Calculated properties

According to r²SCAN, BaSrIr2N2 [P-4m2] has a DOS(E_F) (with SOC) of 0.32 per eV per atom.